First-principles data

At the HSE level, orthorhombic Au-Cd-Bi compound Au6CdBi (space group #25) shows an E_f of -0.1 eV atom⁻¹.